r²SCAN+rVV10 gives YbMn2Sb2 (P-3m1, trigonal) a reflectance (450 nm) of 42 %, a reflectance (550 nm) of 39 %, a reflectance (633 nm) of 39 % and a reflectance (650 nm) of 38 %. r²SCAN predicts that Sc2Ni4GaSi3 (P-4m2) has a reflectance (450 nm) of 41 %, a reflectance (550 nm) of 43 %, a reflectance (633 nm) of 46 % and a reflectance (650 nm) of 50 %.